Simulation summary

Crystal, System, Method, Remark, Molecular adsorption energy (negative if bound) [eV]
"methylated amorphous SiO2 as a model for SiOCH, with 2.8 Si–CH3 nm⁻² and 1.4 OH nm⁻²", "trichloro(cyclopentadienyl)hafnium adsorbed, 1.45 nm² supercell", rev-vdW-DF2//r2SCAN+rVV10, not checked against measurements; one patch of a glass that a learned potential made; the slab may have a lower form, -0.62